Computed values

With B2GP-PLYP-D3(BJ)//ωB97X-D3(BJ), we obtain for gaseous CoI (name: cobalt monoiodide) (remark: not checked against measurements; a ground state's spin is unsure) an adiabatic electron affinity (AEA) of 0.99 eV.
Calculations on gaseous AlCl2(Me-amd) (name: dichloro(N,N'-dimethylacetamidinato)aluminium) with PBE0-D3(BJ)//ωB97X-D3(BJ) (remark: not checked against measurements; the ion is at best metastable; a dipole-bound anion wouldn't show in this basis) yield an adiabatic electron affinity (AEA) of -0.03 eV.